anatase TiO2(001) without adsorbates, etch step CH3Cl(g) → CH3 (on 1 O) + Cl (on 1 Ti), with the surface's Ti-O parted (CH3Cl breaking its C-Cl bond), A = 1.28 nm² per surface cell | transition-state theory on HSE06-D3(BJ)//r2SCAN+rVV10 (remark: not checked against measurements; the surface is metastable, as it has a lower form) | base-10 logarithm of the forward rate per unoccupied site in s⁻¹, from the gas at 1 Torr, 25 °C -3.4 | base-10 logarithm of the forward rate per unoccupied site in s⁻¹, from the gas at 1 Torr, 250 °C -1.2 | base-10 logarithm of the forward rate per unoccupied site in s⁻¹, from the gas at 1 Torr, 600 °C 0.1 | log10 of the surface reaction rate constant in s⁻¹ at 25 °C, from the adsorbed state -2.4 | log10 of the surface reaction rate constant in s⁻¹ at 250 °C, from the adsorbed state 3.8 | log10 of the surface reaction rate constant in s⁻¹ at 600 °C, from the adsorbed state 7.1
hydroxylated α-cristobalite SiO2(101) (single silanols, 4.9 OH/nm²), reaction O-B(OiPr)2* + H2O → O-B(OH)(OiPr)* + iPrOH (co-reactant's ligand exchange; following O-H* + B(OiPr)3 → O-B(OiPr)2* + iPrOH; the grafted B is bonded to one O of the surface), lateral cell size 1.63 nm² | transition-state theory on RPBE//r2SCAN+rVV10 (remark: r2SCAN+rVV10 missed its lab check on barriers) | log10 of the gas-surface reaction rate per available site (s⁻¹) at a reactant partial pressure of 1 Torr and 100 °C -7.6 | log10 of the gas-surface reaction rate per available site (s⁻¹) at a reactant partial pressure of 1 Torr and 200 °C -5.9 | log10 of the gas-surface reaction rate per available site (s⁻¹) at a reactant partial pressure of 1 Torr and 300 °C -4.9 | log10 of the gas-surface reaction rate per available site (s⁻¹) at a reactant partial pressure of 1 Torr and 400 °C -4.1
otherwise H-covered diamond(001)-2×1, reaction H(g) + F* → HF(g) (abstraction by a radical) at a surface C atom, a neighbouring C bears H, 1.01 nm² cell | transition-state theory on r2SCAN+rVV10 (remark: this method missed its lab check on barriers) | log10 of the rate in s⁻¹ per unoccupied site for gas-phase reactant at 1 Torr crossing the barrier at 700 °C 1.5 | log10 of the rate in s⁻¹ per unoccupied site for gas-phase reactant at 1 Torr crossing the barrier at 900 °C 2.3 | log10 of the rate in s⁻¹ per unoccupied site for gas-phase reactant at 1 Torr crossing the barrier at 1100 °C 2.8
bare monoclinic WO3(001), reaction H2 → H* + H* (dissociative adsorption), 1.08 nm² cell | transition-state theory on r2SCAN+rVV10 (remark: this method missed its lab check on barriers) | log10 of the rate in s⁻¹ per unoccupied site for gas-phase reactant at 1 Torr crossing the barrier at 100 °C -8.4 | log10 of the rate in s⁻¹ per unoccupied site for gas-phase reactant at 1 Torr crossing the barrier at 200 °C -6.0 | log10 of the rate in s⁻¹ per unoccupied site for gas-phase reactant at 1 Torr crossing the barrier at 300 °C -4.4 | log10 of the rate in s⁻¹ per unoccupied site for gas-phase reactant at 1 Torr crossing the barrier at 400 °C -3.3
bare GaSb(110), etch step *SbH + HBr(g) → Br (on 1 Ga) + *SbH-H (HBr splitting its H-Br bond; once the site has reacted with 1 HBr), 1.58 nm² cell | transition-state theory on rev-vdW-DF2//r2SCAN+rVV10 (remark: not checked against measurements; a barrierless path may exist) | log10 of the forward rate per vacant site (s⁻¹) from the gas at a reactant partial pressure of 1 Torr and 250 °C 4.1 | log10 of the forward rate per vacant site (s⁻¹) from the gas at a reactant partial pressure of 1 Torr and 600 °C 3.7 | log10 k (k in s⁻¹, reaction from the adsorbed state, 25 °C) 3.4 | log10 k (k in s⁻¹, reaction from the adsorbed state, 250 °C) 7.5 | log10 k (k in s⁻¹, reaction from the adsorbed state, 600 °C) 9.8
bare GaN(10-10) surface, reaction PH3(g) → PH2* + H* (dissociative adsorption; PH2 goes to the Ga atom and H to the N atom) at two bonded surface atoms (bare Ga and bare N), lateral cell area of 1.32 nm² | transition-state theory on ωB97M-V//r2SCAN+rVV10 (remark: r2SCAN+rVV10 missed its lab check on barriers) | log10 of the rate in s⁻¹ per unoccupied site for gas-phase reactant at 1 Torr crossing the barrier at 700 °C 2.4 | log10 of the rate in s⁻¹ per unoccupied site for gas-phase reactant at 1 Torr crossing the barrier at 900 °C 2.6 | log10 of the rate in s⁻¹ per unoccupied site for gas-phase reactant at 1 Torr crossing the barrier at 1100 °C 2.7 | log10 of the surface reaction rate constant in s⁻¹, starting from the adsorbed state, at 700 °C 8.2 | log10 of the surface reaction rate constant in s⁻¹, starting from the adsorbed state, at 900 °C 9.1 | log10 of the surface reaction rate constant in s⁻¹, starting from the adsorbed state, at 1100 °C 9.7
AlN(10-10) passivated with one NH2 group per top-layer Al and one H atom per top-layer N, reaction N-AlMeCl* + NH2 → N-AlMe(NH2)* + Cl (ligand's substitution by a radical; following N-H* + AlMe2Cl → N-AlMeCl* + CH4; the grafted Al is bonded to one N and one NH2 of the surface), lateral cell size 0.93 nm² | transition-state theory on HSE06-D3(BJ)//r2SCAN+rVV10 (remark: not checked against measurements; the products lie above the transition state) | log10 of the gas-surface reaction rate per available site (s⁻¹) at a reactant partial pressure of 1 Torr and 100 °C -7.0 | log10 of the gas-surface reaction rate per available site (s⁻¹) at a reactant partial pressure of 1 Torr and 200 °C -5.1 | log10 of the gas-surface reaction rate per available site (s⁻¹) at a reactant partial pressure of 1 Torr and 300 °C -3.9 | log10 of the gas-surface reaction rate per available site (s⁻¹) at a reactant partial pressure of 1 Torr and 400 °C -3.0 | base-10 logarithm of the forward reaction rate constant (s⁻¹) from the adsorbed complex at 100 °C -1.1 | base-10 logarithm of the forward reaction rate constant (s⁻¹) from the adsorbed complex at 200 °C 1.1
3C-SiC(001)-2×1 with H on all other surface sites, reaction PH3(g) → PH2* + H* (dissociative adsorption) at the two atoms of one dimer (bare Si and bare Si), lateral cell area of 1.52 nm² | transition-state theory on rev-vdW-DF2//r2SCAN+rVV10 (remark: r2SCAN+rVV10 missed its lab check on barriers) | log10 of the rate in s⁻¹ per unoccupied site for gas-phase reactant at 1 Torr crossing the barrier at 1100 °C 4.3 | log10 of the rate in s⁻¹ per unoccupied site for gas-phase reactant at 1 Torr crossing the barrier at 1350 °C 4.0 | log10 of the rate in s⁻¹ per unoccupied site for gas-phase reactant at 1 Torr crossing the barrier at 1600 °C 3.9 | log10 of the surface reaction rate constant in s⁻¹, starting from the adsorbed state, at 1100 °C 11.5 | log10 of the surface reaction rate constant in s⁻¹, starting from the adsorbed state, at 1350 °C 11.6 | log10 of the surface reaction rate constant in s⁻¹, starting from the adsorbed state, at 1600 °C 11.8
Ge(110) with a monolayer of H (one on each outermost Ge atom), etch step (*Ge)(*GeH)Ge(OH)2 + HF(g) → (*Ge)GeF(OH)2 + *GeH2 (HF breaking the Ge-Ge chain bond; once the site has reacted with 1 H2O), 1.36 nm² slab model | transition-state theory on r2SCAN+rVV10 (remark: this method missed its lab check on barriers; a higher saddle may lie on the way) | log10 of the forward rate per vacant site (s⁻¹) from the gas at a reactant partial pressure of 1 Torr and 25 °C -14.5 | log10 of the forward rate per vacant site (s⁻¹) from the gas at a reactant partial pressure of 1 Torr and 250 °C -7.1 | log10 of the forward rate per vacant site (s⁻¹) from the gas at a reactant partial pressure of 1 Torr and 600 °C -3.0 | log10 k (k in s⁻¹, reaction from the adsorbed state, 25 °C) -14.4 | log10 k (k in s⁻¹, reaction from the adsorbed state, 250 °C) -2.8 | log10 k (k in s⁻¹, reaction from the adsorbed state, 600 °C) 3.4
Si(100)-(2×1), with one I on each dimer atom, etch step (*Si)2(*SiI)SiI + HF(g) → (*Si)2(*SiI)SiF + HI(g) (HF replacing I), 1.18 nm² cell | transition-state theory on r2SCAN+rVV10 (remark: this method missed its lab check on barriers; includes the strain of a crowded layer) | log10 of the forward rate per vacant site (s⁻¹) from the gas at a reactant partial pressure of 1 Torr and 25 °C -11.7 | log10 of the forward rate per vacant site (s⁻¹) from the gas at a reactant partial pressure of 1 Torr and 250 °C -5.5 | log10 of the forward rate per vacant site (s⁻¹) from the gas at a reactant partial pressure of 1 Torr and 600 °C -2.0 | log10 k (k in s⁻¹, reaction from the adsorbed state, 25 °C) -6.6 | log10 k (k in s⁻¹, reaction from the adsorbed state, 250 °C) 1.0
hydroxylated monoclinic ZrO2(001) surface bearing 7.5 bridging OH per nm², reaction O-AlMeCl* + H2O → O-AlCl(OH)* + CH4 (co-reactant's ligand exchange; following O-H* + AlMe2Cl → O-AlMeCl* + CH4; the grafted Al is bonded to two O and one OH of the surface), lateral cell size 1.07 nm² | transition-state theory on rev-vdW-DF2//r2SCAN+rVV10 (remark: r2SCAN+rVV10 missed its lab check on barriers; a higher saddle may lie on the way; the barrier may be largely the molecule's release from another site) | log10 of the gas-surface reaction rate per available site (s⁻¹) at a reactant partial pressure of 1 Torr and 200 °C 0.8 | log10 of the gas-surface reaction rate per available site (s⁻¹) at a reactant partial pressure of 1 Torr and 300 °C 1.0 | log10 of the gas-surface reaction rate per available site (s⁻¹) at a reactant partial pressure of 1 Torr and 400 °C 1.2 | base-10 logarithm of the forward reaction rate constant (s⁻¹) from the adsorbed complex at 100 °C 0.0 | base-10 logarithm of the forward reaction rate constant (s⁻¹) from the adsorbed complex at 200 °C 2.7 | base-10 logarithm of the forward reaction rate constant (s⁻¹) from the adsorbed complex at 300 °C 4.5
β-Si3N4(0001) with 6.0 Si-H and 6.0 NH per nm², etch step (*N)2(*NH)SiH + H2O(g) → (*N)(*NH)SiH(OH) + *NH (H2O breaking the Si-N back bond (to *N)), 1.50 nm² cell | transition-state theory on HSE06-D3(BJ)//r2SCAN+rVV10 with a CCSD(T) cluster correction (remark: r2SCAN+rVV10 missed its lab check on barriers) | log10 of the forward rate per vacant site (s⁻¹) from the gas at a reactant partial pressure of 1 Torr and 25 °C -18.8 | log10 of the forward rate per vacant site (s⁻¹) from the gas at a reactant partial pressure of 1 Torr and 250 °C -10.0 | log10 of the forward rate per vacant site (s⁻¹) from the gas at a reactant partial pressure of 1 Torr and 600 °C -5.2 | log10 k (k in s⁻¹, reaction from the adsorbed state, 25 °C) -13.6 | log10 k (k in s⁻¹, reaction from the adsorbed state, 250 °C) -2.8 | log10 k (k in s⁻¹, reaction from the adsorbed state, 600 °C) 3.0
clean GaAs(001)-c(4×4)β, reaction CCl4(g) → CCl3* + Cl* (dissociative adsorption) at the two atoms of one dimer (bare As and bare As), the dimer is the middle one of its block, 1.28 nm² cell | transition-state theory on RPBE//r2SCAN+rVV10 (remark: r2SCAN+rVV10 missed its lab check on barriers; its electronic state is in doubt; the path was followed in a higher electronic state; the saddle may be that of another motion; this method's largest rise lies between other states) | log10 of the rate in s⁻¹ per unoccupied site for gas-phase reactant at 1 Torr crossing the barrier at 400 °C -8.1 | log10 of the rate in s⁻¹ per unoccupied site for gas-phase reactant at 1 Torr crossing the barrier at 550 °C -6.0 | log10 of the rate in s⁻¹ per unoccupied site for gas-phase reactant at 1 Torr crossing the barrier at 700 °C -4.5
β-ZrF4(-111) slab, ligand transfer F* + TiCl4 → Cl* + TiFCl3, which hands Cl to a top Zr atom (originally bonded to 6 F), A = 1.80 nm² per surface cell | transition-state theory on ωB97M-V//r2SCAN+rVV10 (remark: r2SCAN+rVV10 missed its lab check on barriers; a higher saddle may lie on the way; the products lie above the transition state) | base-10 logarithm of the forward rate per unoccupied site in s⁻¹, from the gas at 1 Torr, 150 °C 3.0 | base-10 logarithm of the forward rate per unoccupied site in s⁻¹, from the gas at 1 Torr, 250 °C 2.6 | base-10 logarithm of the forward rate per unoccupied site in s⁻¹, from the gas at 1 Torr, 350 °C 2.3 | log10 of the surface reaction rate constant in s⁻¹ at 150 °C, from the adsorbed state 8.8 | log10 of the surface reaction rate constant in s⁻¹ at 250 °C, from the adsorbed state 9.4 | log10 of the surface reaction rate constant in s⁻¹ at 350 °C, from the adsorbed state 9.8
(100) surface of Si0.5Ge0.5 in the 2×1 reconstruction with one Cl at each end of every dimer, etch step (*Ge)GeCl3 + H(g) → *Ge• + GeHCl3(g) (H• breaking the last Ge-Ge back bond; once the site has reacted with 2 Cl2), at a site with one Ge that starts bonded to Cl at 2.17, Cl at 2.17, Cl at 2.19 and Ge at 2.57 Å, whose 2.57 Å bond breaks, 1.22 nm² cell | transition-state theory on r2SCAN+rVV10 (remark: this method missed its lab check on barriers; a lower path may exist; includes the strain of a crowded layer; one random arrangement of the alloy; semilocal DFT tends to lower or remove radicals' barriers) | log10 of the forward rate per vacant site (s⁻¹) from the gas at a reactant partial pressure of 1 Torr and 25 °C 1.4 | log10 of the forward rate per vacant site (s⁻¹) from the gas at a reactant partial pressure of 1 Torr and 250 °C 3.0 | log10 of the forward rate per vacant site (s⁻¹) from the gas at a reactant partial pressure of 1 Torr and 600 °C 3.8
amorphous Si2N2O surface with 1.7 NH2/nm², 3.4 OH/nm² and 3.4 NH/nm², etch step (*O)Si(OH)3 + H2O(g) → *OH + Si(OH)4(g) (H2O breaking the last Si-O back bond, with a neighbouring group of the surface as the proton's relay; once the site has reacted with 2 H2O), Si center with Si-O distances of 1.62, 1.62, 1.63 and 1.63 Å before reaction, 1.62 Å bond cleaved, 1.18 nm² simulation cell | transition-state theory on RPBE//r2SCAN+rVV10 (remark: r2SCAN+rVV10 missed its lab check on barriers; its edge-sharing tetrahedra may be unusually reactive; one patch of a glass that a learned potential made; one site of one small amorphous model; the surface is metastable, as it has a lower form) | log10 of the forward rate per vacant site (s⁻¹) from the gas at a reactant partial pressure of 1 Torr and 25 °C -17.1 | log10 of the forward rate per vacant site (s⁻¹) from the gas at a reactant partial pressure of 1 Torr and 250 °C -8.8 | log10 of the forward rate per vacant site (s⁻¹) from the gas at a reactant partial pressure of 1 Torr and 600 °C -4.3
clean InAs(001)-β2(2×4), reaction CCl4(g) → CCl3* + Cl* (dissociative adsorption; CCl3 goes to the As atom and Cl to the In atom) at a threefold atom at the trench's edge and the dimer atom that it bears (bare In and bare As), 2.96 nm² cell | transition-state theory on RPBE//r2SCAN+rVV10 (remark: r2SCAN+rVV10 missed its lab check on barriers; its electronic state is in doubt) | log10 of the rate in s⁻¹ per unoccupied site for gas-phase reactant at 1 Torr crossing the barrier at 400 °C -2.8 | log10 of the rate in s⁻¹ per unoccupied site for gas-phase reactant at 1 Torr crossing the barrier at 550 °C -1.8 | log10 of the rate in s⁻¹ per unoccupied site for gas-phase reactant at 1 Torr crossing the barrier at 700 °C -1.0
bare Al(111), reaction CoCp(CO)2 → Co(C5H5)(CO)* + CO* (dissociative adsorption), 1.10 nm² cell | transition-state theory on r2SCAN+rVV10 (remark: this method missed its lab check on barriers; a higher saddle may lie on the way) | log10 of the rate in s⁻¹ per unoccupied site for gas-phase reactant at 1 Torr crossing the barrier at 300 °C 2.0 | log10 of the rate in s⁻¹ per unoccupied site for gas-phase reactant at 1 Torr crossing the barrier at 400 °C 1.7 | log10 of the surface reaction rate constant in s⁻¹, starting from the adsorbed state, at 100 °C -1.6 | log10 of the surface reaction rate constant in s⁻¹, starting from the adsorbed state, at 200 °C 1.4 | log10 of the surface reaction rate constant in s⁻¹, starting from the adsorbed state, at 300 °C 3.4 | log10 of the surface reaction rate constant in s⁻¹, starting from the adsorbed state, at 400 °C 4.9
(0001)-oriented α-Al2O3 with a hydroxylated surface, 15.3 bridge-bonded OH per nm², reaction O-Co(C5H5)* + H2O → O-Co(OH)* + CpH (co-reactant's ligand exchange; following O-H* + CoCp2 → O-Co(C5H5)* + CpH; the grafted Co is bonded to one O and two OH of the surface), lateral cell area of 1.37 nm² | transition-state theory on RPBE//r2SCAN+rVV10 (remark: r2SCAN+rVV10 missed its lab check on barriers; a higher saddle may lie on the way; the reference surface isn't in its lowest form; the reference surface relaxed to a lower form; the surface rearranged as it relaxed) | log10 of the rate in s⁻¹ per unoccupied site for gas-phase reactant at 1 Torr crossing the barrier at 100 °C -10.6 | log10 of the rate in s⁻¹ per unoccupied site for gas-phase reactant at 1 Torr crossing the barrier at 200 °C -8.0 | log10 of the rate in s⁻¹ per unoccupied site for gas-phase reactant at 1 Torr crossing the barrier at 300 °C -6.2 | log10 of the rate in s⁻¹ per unoccupied site for gas-phase reactant at 1 Torr crossing the barrier at 400 °C -5.0 | log10 of the surface reaction rate constant in s⁻¹, starting from the adsorbed state, at 100 °C -2.5 | log10 of the surface reaction rate constant in s⁻¹, starting from the adsorbed state, at 200 °C 0.6
(0001) facet of LaF3, ligand transfer F* + AlCl(CH3)2 → CH3* + AlFCl(CH3), which hands CH3 to a top La atom (originally bonded to 9 F; already with 1 CH3 in place of as many F), A = 1.33 nm² per surface cell | transition-state theory on rev-vdW-DF2//r2SCAN+rVV10 (remark: r2SCAN+rVV10 missed its lab check on barriers; a higher saddle may lie on the way; a lower path may exist; the products lie above the transition state) | base-10 logarithm of the forward rate per unoccupied site in s⁻¹, from the gas at 1 Torr, 350 °C -5.7 | log10 of the surface reaction rate constant in s⁻¹ at 150 °C, from the adsorbed state -11.9 | log10 of the surface reaction rate constant in s⁻¹ at 250 °C, from the adsorbed state -7.2 | log10 of the surface reaction rate constant in s⁻¹ at 350 °C, from the adsorbed state -4.0
clean Rh(111), reaction NH3 → NH2* + H* (dissociative adsorption), lateral cell area of 0.99 nm² | transition-state theory on rev-vdW-DF2//r2SCAN+rVV10 (remark: r2SCAN+rVV10 missed its lab check on barriers; its electronic state is in doubt; r2SCAN+rVV10's magnetism here may be an artefact) | log10 of the rate in s⁻¹ per unoccupied site for gas-phase reactant at 1 Torr crossing the barrier at 300 °C 0.6 | log10 of the rate in s⁻¹ per unoccupied site for gas-phase reactant at 1 Torr crossing the barrier at 400 °C 0.9 | log10 of the surface reaction rate constant in s⁻¹, starting from the adsorbed state, at 100 °C -4.1 | log10 of the surface reaction rate constant in s⁻¹, starting from the adsorbed state, at 200 °C -0.6 | log10 of the surface reaction rate constant in s⁻¹, starting from the adsorbed state, at 300 °C 1.6 | log10 of the surface reaction rate constant in s⁻¹, starting from the adsorbed state, at 400 °C 3.2
clean GaP(001)-2×4 with mixed dimers, reaction H2S(g) → SH* + H* (dissociative adsorption; SH goes to the Ga atom and H to the P atom) at the two atoms of one dimer (bare Ga and bare P), lateral cell size 2.36 nm² | transition-state theory on rev-vdW-DF2//r2SCAN+rVV10 (remark: r2SCAN+rVV10 missed its lab check on barriers) | log10 of the gas-surface reaction rate per available site (s⁻¹) at a reactant partial pressure of 1 Torr and 400 °C 4.0 | log10 of the gas-surface reaction rate per available site (s⁻¹) at a reactant partial pressure of 1 Torr and 550 °C 3.8 | log10 of the gas-surface reaction rate per available site (s⁻¹) at a reactant partial pressure of 1 Torr and 700 °C 3.7 | base-10 logarithm of the forward reaction rate constant (s⁻¹) from the adsorbed complex at 400 °C 10.6 | base-10 logarithm of the forward reaction rate constant (s⁻¹) from the adsorbed complex at 550 °C 10.9 | base-10 logarithm of the forward reaction rate constant (s⁻¹) from the adsorbed complex at 700 °C 11.1
MoS2 monolayer in which one upper S atom in 16 is vacant, etch step SF4(g) → F (on 3 Mo) + SF3 (near the surface, with no covalent bond to it) (SF4 breaking its S-F bond), 1.40 nm² slab model | transition-state theory on HSE06-D3(BJ)//r2SCAN+rVV10 (remark: not checked against measurements; the path was followed in a higher electronic state) | log10 of the forward rate per vacant site (s⁻¹) from the gas at a reactant partial pressure of 1 Torr and 25 °C -5.9 | log10 of the forward rate per vacant site (s⁻¹) from the gas at a reactant partial pressure of 1 Torr and 250 °C -2.5 | log10 of the forward rate per vacant site (s⁻¹) from the gas at a reactant partial pressure of 1 Torr and 600 °C -0.5 | log10 k (k in s⁻¹, reaction from the adsorbed state, 25 °C) -0.8 | log10 k (k in s⁻¹, reaction from the adsorbed state, 250 °C) 4.9 | log10 k (k in s⁻¹, reaction from the adsorbed state, 600 °C) 7.9
uncovered monoclinic HfO2 (001), etch step CH2F2(g) → CH2F (on 1 Hf and 1 O) + F (on 2 Hf), with the surface's Hf-O parted (CH2F2 breaking its C-F bond), A = 1.06 nm² per surface cell | transition-state theory on RPBE//r2SCAN+rVV10 (remark: not checked against measurements; the surface is metastable, as it has a lower form) | base-10 logarithm of the forward rate per unoccupied site in s⁻¹, from the gas at 1 Torr, 25 °C -18.5 | base-10 logarithm of the forward rate per unoccupied site in s⁻¹, from the gas at 1 Torr, 250 °C -10.0 | base-10 logarithm of the forward rate per unoccupied site in s⁻¹, from the gas at 1 Torr, 600 °C -5.2
clean (2×2)-reconstructed InN(0001) with indium adatoms, reaction NH3(g) → NH2* + H* (dissociative adsorption; NH2 goes to the In rest atom and H to the In adatom) at an adatom and the nearest rest atom (bare In and bare In), lateral cell area of 1.30 nm² | transition-state theory on r2SCAN+rVV10 (remark: this method missed its lab check on barriers; the path was followed in a higher electronic state) | log10 of the rate in s⁻¹ per unoccupied site for gas-phase reactant at 1 Torr crossing the barrier at 400 °C 2.3 | log10 of the rate in s⁻¹ per unoccupied site for gas-phase reactant at 1 Torr crossing the barrier at 550 °C 2.4 | log10 of the rate in s⁻¹ per unoccupied site for gas-phase reactant at 1 Torr crossing the barrier at 700 °C 2.5 | log10 of the surface reaction rate constant in s⁻¹, starting from the adsorbed state, at 400 °C 2.5 | log10 of the surface reaction rate constant in s⁻¹, starting from the adsorbed state, at 550 °C 4.3 | log10 of the surface reaction rate constant in s⁻¹, starting from the adsorbed state, at 700 °C 5.6
TiN(111) terminated by a full NH layer at the next N lattice sites, reaction N-H* + AlMe3 → N-AlMe2* + CH4 (first ligand exchange), lateral cell area of 0.93 nm² | transition-state theory on RPBE//r2SCAN+rVV10 (remark: r2SCAN+rVV10 missed its lab check on barriers) | log10 of the rate in s⁻¹ per unoccupied site for gas-phase reactant at 1 Torr crossing the barrier at 100 °C -15.6 | log10 of the rate in s⁻¹ per unoccupied site for gas-phase reactant at 1 Torr crossing the barrier at 200 °C -12.7 | log10 of the rate in s⁻¹ per unoccupied site for gas-phase reactant at 1 Torr crossing the barrier at 300 °C -10.8 | log10 of the rate in s⁻¹ per unoccupied site for gas-phase reactant at 1 Torr crossing the barrier at 400 °C -9.4